Formula, Space group, System, Theory, Remark, Result
K2ZnGe2O6, C2221, "point defect In_Zn, sublattice concentration 1/4", hybrid DFT (HSE06), -, substitution energy 2.0 eV
PuSi2 (plutonium disilicide), P6/mmm, "neutral point defect Vac_Pu, Pu-rich case, periodic cell with 36 atoms", MACE-MPA-0 (machine-learned potential), not the ground state, formation energy 3.3 eV